Task: estimate the DFT (r2SCAN) result for Hf₂Ni₄AlSi₃ (P4̄m2).
Answer: electric field gradient (EFG) V_zz at hafnium nuclei 13.7 ×10²¹ V/m², asymmetry parameter η of the Hf EFG tensor 0.51, Hf quadrupolar coupling constant C_Q (absolute value) 1116 MHz, highest NQR transition frequency for Hf 233 MHz, electric field gradient (EFG) V_zz at aluminum nuclei -1.08 ×10²¹ V/m² and asymmetry parameter η of the Al EFG tensor 0.00

Q: What does DFT (r2SCAN) give for YPdGe₂ (Cmcm)?
A: The electric field gradient (EFG) V_zz at yttrium nuclei is 3.81 ×10²¹ V/m², the asymmetry parameter η of the Y EFG tensor is 0.06, the electric field gradient (EFG) V_zz at palladium nuclei is -4.32 ×10²¹ V/m², the asymmetry parameter η of the Pd EFG tensor is 0.30, the Pd quadrupolar coupling constant C_Q (absolute value) is 69.0 MHz and the highest NQR transition frequency for Pd is 20.4 MHz.

Q: What does DFT (r2SCAN) give for Zr4Cu3Zn (P4/mmm)?
A: The electric field gradient (EFG) V_zz at zirconium nuclei is -0.31 ×10²¹ V/m², the asymmetry parameter η of the Zr EFG tensor is 0.05, the Zr quadrupolar coupling constant C_Q (absolute value) is 1.33 MHz, the highest NQR transition frequency for Zr is 0.400 MHz, the electric field gradient (EFG) V_zz at zinc nuclei is -0.63 ×10²¹ V/m² and the asymmetry parameter η of the Zn EFG tensor is 0.02.

Q: What does DFT (r2SCAN) give for SrGa₃Sn (Imm2)?
A: The electric field gradient (EFG) V_zz at strontium nuclei is -1.47 ×10²¹ V/m², the asymmetry parameter η of the Sr EFG tensor is 0.09, the Sr quadrupolar coupling constant C_Q (absolute value) is 10.8 MHz, the highest NQR transition frequency for Sr is 1.80 MHz, the electric field gradient (EFG) V_zz at tin nuclei is 3.23 ×10²¹ V/m² and the asymmetry parameter η of the Sn EFG tensor is 0.14.

Q: What does r²SCAN+rVV10 give for Tl₃Th₂PuTe₆ (C2/m)?
A: The electric field gradient (EFG) V_zz at thorium nuclei is -2.85 ×10²¹ V/m², the asymmetry parameter η of the Th EFG tensor is 0.14, the Th quadrupolar coupling constant C_Q (absolute value) is 214 MHz and the highest NQR transition frequency for Th is 64.1 MHz.

Task: estimate the r²SCAN+U result for NaCePuCl₆ (P4₂nm).
Answer: electric field gradient (EFG) V_zz at sodium nuclei -0.125 ×10²¹ V/m², asymmetry parameter η of the Na EFG tensor 0.53, Na quadrupolar coupling constant C_Q (absolute value) 0.316 MHz and highest NQR transition frequency for Na 0.165 MHz

Q: What does DFT (r2SCAN) give for Ti₃Rh₂Zn₃ (P6̄2m)?
A: The electric field gradient (EFG) V_zz at zinc nuclei is -4.78 ×10²¹ V/m², the asymmetry parameter η of the Zn EFG tensor is 0.73, the Zn quadrupolar coupling constant C_Q (absolute value) is 14.1 MHz and the highest NQR transition frequency for Zn is 3.90 MHz.

Task: estimate the DFT (r2SCAN) result for Sr₂YScS₄ (P2/m).
Answer: electric field gradient (EFG) V_zz at yttrium nuclei 0.97 ×10²¹ V/m², asymmetry parameter η of the Y EFG tensor 0.71, electric field gradient (EFG) V_zz at scandium nuclei -0.11 ×10²¹ V/m², asymmetry parameter η of the Sc EFG tensor 0.70, Sc quadrupolar coupling constant C_Q (absolute value) 0.606 MHz and highest NQR transition frequency for Sc 0.123 MHz

Task: estimate the DFT (r2SCAN) result for YNiBC (P4/nmm).
Answer: electric field gradient (EFG) V_zz at boron nuclei -1.63 ×10²¹ V/m², asymmetry parameter η of the B EFG tensor 0.00, B quadrupolar coupling constant C_Q (absolute value) 1.60 MHz, highest NQR transition frequency for B 0.800 MHz, electric field gradient (EFG) V_zz at carbon nuclei -1.69 ×10²¹ V/m² and asymmetry parameter η of the C EFG tensor 0.00

Task: estimate the DFT (r2SCAN) result for RbPaPuO6 (Imma).
Answer: electric field gradient (EFG) V_zz at rubidium nuclei -1.14 ×10²¹ V/m², asymmetry parameter η of the Rb EFG tensor 0.60, Rb quadrupolar coupling constant C_Q (absolute value) 3.67 MHz and highest NQR transition frequency for Rb 1.94 MHz

Task: estimate the r²SCAN+rVV10 result for Rb₂LiYCl₆ (Fm3̄m).
Answer: electric field gradient (EFG) V_zz at rubidium nuclei 0.00 ×10²¹ V/m², electric field gradient (EFG) V_zz at lithium nuclei 0.00 ×10²¹ V/m², electric field gradient (EFG) V_zz at yttrium nuclei 0.00 ×10²¹ V/m², electric field gradient (EFG) V_zz at chlorine nuclei 3.57 ×10²¹ V/m², asymmetry parameter η of the Cl EFG tensor 0.00 and Cl quadrupolar coupling constant C_Q (absolute value) 7.05 MHz

Task: estimate the r²SCAN+rVV10 result for C₁₁H₉Cl₂NO₅ (P1̄).
Answer: electric field gradient (EFG) V_zz at nitrogen nuclei 1.93 ×10²¹ V/m², asymmetry parameter η of the N EFG tensor 0.74, N quadrupolar coupling constant C_Q (absolute value) 0.956 MHz and highest NQR transition frequency for N 0.893 MHz

Task: estimate the DFT (r2SCAN) result for BaAu₄Al₈Si (P4mm).
Answer: electric field gradient (EFG) V_zz at barium nuclei 9.44 ×10²¹ V/m², asymmetry parameter η of the Ba EFG tensor 0.00, Ba quadrupolar coupling constant C_Q (absolute value) 53.9 MHz and highest NQR transition frequency for Ba 26.9 MHz

Task: estimate the r²SCAN+rVV10 result for UOIBr (Pc).
Answer: electric field gradient (EFG) V_zz at oxygen nuclei -2.34 ×10²¹ V/m², asymmetry parameter η of the O EFG tensor 0.85, O quadrupolar coupling constant C_Q (absolute value) 1.45 MHz, highest NQR transition frequency for O 0.394 MHz, electric field gradient (EFG) V_zz at iodine nuclei 14.4 ×10²¹ V/m² and asymmetry parameter η of the I EFG tensor 0.25

Task: estimate the DFT (r2SCAN) result for TiWNi₆ (P6̄m2).
Answer: electric field gradient (EFG) V_zz at titanium nuclei -1.60 ×10²¹ V/m², asymmetry parameter η of the Ti EFG tensor 0.00, Ti quadrupolar coupling constant C_Q (absolute value) 9.55 MHz, highest NQR transition frequency for Ti 2.05 MHz, electric field gradient (EFG) V_zz at tungsten nuclei -16.5 ×10²¹ V/m² and asymmetry parameter η of the W EFG tensor 0.00

Task: estimate the r²SCAN+rVV10 result for La6SiP4 (Cmcm).
Answer: electric field gradient (EFG) V_zz at silicon nuclei -2.29 ×10²¹ V/m² and asymmetry parameter η of the Si EFG tensor 0.66

Task: estimate the DFT (r2SCAN) result for WNi6Rh (I4/mmm).
Answer: electric field gradient (EFG) V_zz at tungsten nuclei 0.33 ×10²¹ V/m², asymmetry parameter η of the W EFG tensor 0.00, electric field gradient (EFG) V_zz at rhodium nuclei -6.10 ×10²¹ V/m² and asymmetry parameter η of the Rh EFG tensor 0.00

Q: What does DFT (r2SCAN) give for calcium tetrafluoroborate (Ca(BF₄)₂) (C2/c)?
A: The electric field gradient (EFG) V_zz at calcium nuclei is -0.88 ×10²¹ V/m², the asymmetry parameter η of the Ca EFG tensor is 0.32, the Ca quadrupolar coupling constant C_Q (absolute value) is 0.865 MHz, the highest NQR transition frequency for Ca is 0.183 MHz, the electric field gradient (EFG) V_zz at boron nuclei is -0.076 ×10²¹ V/m² and the asymmetry parameter η of the B EFG tensor is 0.45.

Q: What does DFT (r2SCAN) give for Ca₃Cu₄Zn₂ (C2/m)?
A: The electric field gradient (EFG) V_zz at zinc nuclei is 6.85 ×10²¹ V/m², the asymmetry parameter η of the Zn EFG tensor is 0.25, the Zn quadrupolar coupling constant C_Q (absolute value) is 20.2 MHz and the highest NQR transition frequency for Zn is 5.99 MHz.

Q: What does DFT (r2SCAN) give for BaSr₂Ni (Pnna)?
A: The electric field gradient (EFG) V_zz at barium nuclei is -2.84 ×10²¹ V/m², the asymmetry parameter η of the Ba EFG tensor is 0.74, the Ba quadrupolar coupling constant C_Q (absolute value) is 16.2 MHz, the highest NQR transition frequency for Ba is 8.81 MHz, the electric field gradient (EFG) V_zz at strontium nuclei is 3.18 ×10²¹ V/m² and the asymmetry parameter η of the Sr EFG tensor is 0.41.

Task: estimate the DFT (r2SCAN) result for Pt3ZnSi5 (C2/c).
Answer: electric field gradient (EFG) V_zz at zinc nuclei 0.71 ×10²¹ V/m², asymmetry parameter η of the Zn EFG tensor 0.48, Zn quadrupolar coupling constant C_Q (absolute value) 2.11 MHz and highest NQR transition frequency for Zn 0.606 MHz

Task: estimate the DFT (r2SCAN) result for LaGaC (C2/m).
Answer: electric field gradient (EFG) V_zz at lanthanum nuclei -9.91 ×10²¹ V/m², asymmetry parameter η of the La EFG tensor 0.74, La quadrupolar coupling constant C_Q (absolute value) 49.4 MHz, highest NQR transition frequency for La 9.96 MHz, electric field gradient (EFG) V_zz at gallium nuclei 2.17 ×10²¹ V/m² and asymmetry parameter η of the Ga EFG tensor 0.06

Task: estimate the r²SCAN+U result for Cs₂TlFeF₆ (Fm3̄m).
Answer: electric field gradient (EFG) V_zz at cesium nuclei 0.00 ×10²¹ V/m², electric field gradient (EFG) V_zz at thallium nuclei -0.099 ×10²¹ V/m², asymmetry parameter η of the Tl EFG tensor 0.00, electric field gradient (EFG) V_zz at iron nuclei 0.00 ×10²¹ V/m², electric field gradient (EFG) V_zz at fluorine nuclei 6.53 ×10²¹ V/m² and asymmetry parameter η of the F EFG tensor 0.00

Q: What does DFT (r2SCAN) give for Rb₂BO₂(OH) (Pnma)?
A: The electric field gradient (EFG) V_zz at hydrogen nuclei is 2.60 ×10²¹ V/m², the asymmetry parameter η of the H EFG tensor is 0.04, the H quadrupolar coupling constant C_Q (absolute value) is 0.180 MHz, the highest NQR transition frequency for H is 0.137 MHz, the electric field gradient (EFG) V_zz at boron nuclei is 2.48 ×10²¹ V/m² and the asymmetry parameter η of the B EFG tensor is 0.72.